At the WC level, rocksalt CTi shows a density of states N(E) averaged over approximately E$_{F}$ ± 0.2 eV of 0.152 states/eV per atom and a mean Fermi velocity ⟨v$_{F}$⟩ of 5.612 10⁵ m/s. According to LDA, the (001) surface of CuAu2 (C2/c) (9.1 Å film) has a density of states N(E) averaged over approximately E$_{F}$ ± 0.2 eV of 0.273 states/eV per atom. At the PBE+D3(BJ) level, a two-dimensional (2D) nanosheet of Bi2Te3-type In$_{2}$Te$_{3}$ (number of layers: 2) shows a density of states N(E) averaged over approximately E$_{F}$ ± 0.2 eV of 0.357 states/eV per atom. According to rev-vdW-DF2, a two-dimensional (2D) nanosheet of rhombohedral Br$_{2}$Pd (R-3m, #166) (number of layers: 3) has a density of states N(E) averaged over approximately E$_{F}$ ± 0.2 eV of 1.760 states/eV per atom. At the PBEsol level, the (010) surface plane of orthorhombic AuPdSn$_{8}$ (C222, #21) (11.5-Å-thick slab) (remark: doubtful) shows a density of states N(E) averaged over approximately E$_{F}$ ± 0.2 eV of 0.437 states/eV per atom. At the PBEsol level, a (100) film of TaWMo (about 8 Å thick (on the ordered crystal's own axes)) shows a density of states N(E) averaged over approximately E$_{F}$ ± 0.2 eV of 0.979 states/eV per atom. According to rev-vdW-DF2, a two-dimensional (2D) nanosheet of rhombohedral GeIn$_{2}$Te$_{4}$ (R-3m, #166) (1 layer thick) has a density of states N(E) averaged over approximately E$_{F}$ ± 0.2 eV of 0.261 states/eV per atom. At the PW91 level, the (010) surface of TaMo4 (Fmmm) (6.8 Å film) shows a density of states N(E) averaged over approximately E$_{F}$ ± 0.2 eV of 0.968 states/eV per atom. At the r2SCAN level, the (10-10) surface plane of hexagonal MoNiP$_{2}$ (P6$_{3}$/mmc, #194) (8.7-Å-thick slab) shows a density of states N(E) averaged over approximately E$_{F}$ ± 0.2 eV of 0.491 states/eV per atom. According to PBE+D3(BJ), a two-dimensional (2D) nanosheet of monoclinic S$_{4}$SbV (P2/m, #10) (1 layer thick) (remark: doubtful) has a density of states N(E) averaged over approximately E$_{F}$ ± 0.2 eV of 0.355 states/eV per atom. At the PBEsol level, the (110) surface of YAuPb (F-43m) (7.1 Å film) shows a density of states N(E) averaged over approximately E$_{F}$ ± 0.2 eV of 0.949 states/eV per atom. According to PBE, the (010) surface plane of orthorhombic ordered Zr$_{0.5}$Ti$_{0.5}$Si (Pmn2$_{1}$, #31) (20.3-Å-thick slab) has a density of states N(E) averaged over approximately E$_{F}$ ± 0.2 eV of 0.498 states/eV per atom. At the vdW-DF-cx level, the (010) surface plane of orthorhombic Ag$_{2}$Au$_{3}$In$_{3}$Pd$_{4}$ (Imm2, #44) (12.6-Å-thick slab) (remark: doubtful) shows a density of states N(E) averaged over approximately E$_{F}$ ± 0.2 eV of 0.423 states/eV per atom. At the PBE level, the (111) surface of Co3Au (Pm-3m) (8.4 Å film) (remark: doubtful) shows a density of states N(E) averaged over approximately E$_{F}$ ± 0.2 eV of 0.873 states/eV per atom and a DOS spin polarization near E$_{F}$ of -52.90 %. At the PBEsol level, the (100) surface plane of monoclinic Au$_{3}$Pd$_{2}$ (C2/m, #12) (12.1-Å-thick slab) (remark: doubtful) shows a density of states N(E) averaged over approximately E$_{F}$ ± 0.2 eV of 0.491 states/eV per atom. According to PBE, the (11-20) surface plane of trigonal CuFeOSe (P3m1, #156) (7.0-Å-thick slab) (remark: not the ground state; doubtful) has a density of states N(E) averaged over approximately E$_{F}$ ± 0.2 eV of 0.482 states/eV per atom and a DOS spin polarization near E$_{F}$ of 2.31 %. According to PBE, MnP-type NiSi (Pnma) has a density of states N(E) averaged over approximately E$_{F}$ ± 0.2 eV of 0.287 states/eV per atom. According to PBE, the (11-20) surface plane of AlB2-type B$_{2}$Ti (9.1-Å-thick slab) has a density of states N(E) averaged over approximately E$_{F}$ ± 0.2 eV of 0.458 states/eV per atom. According to LDA, the (100) surface plane of FeB-type SiTi (6.5-Å-thick slab) (remark: doubtful) has a density of states N(E) averaged over approximately E$_{F}$ ± 0.2 eV of 0.580 states/eV per atom. According to PBE, the (010) surface plane of orthorhombic IrPt (Pmmn, #59) (9.6-Å-thick slab) has a density of states N(E) averaged over approximately E$_{F}$ ± 0.2 eV of 1.524 states/eV per atom. At the PBE level, the (100) surface plane of orthorhombic CoFe (Cmmm, #65) (6.9-Å-thick slab) shows a density of states N(E) averaged over approximately E$_{F}$ ± 0.2 eV of 1.040 states/eV per atom, a DOS spin polarization near E$_{F}$ of -76.60 % and a maximum site-projected spin moment of 2.858 μ_B. According to PW91, a (001) thin film of AuCuSn (~13 Å thick ({001} of the parent tetragonal lattice), outermost Sn replaced by In) (remark: doubtful) has a density of states N(E) averaged over approximately E$_{F}$ ± 0.2 eV of 0.399 states/eV per atom. According to revPBE+D3(BJ), vulcanite (CuTe) has a density of states N(E) averaged over approximately E$_{F}$ ± 0.2 eV of 0.356 states/eV per atom and a mean Fermi velocity ⟨v$_{F}$⟩ of 6.934 10⁵ m/s. At the PBEsol level, the (100) surface of TiMoN (I-4m2) (4.2 Å film) shows a density of states N(E) averaged over approximately E$_{F}$ ± 0.2 eV of 0.810 states/eV per atom.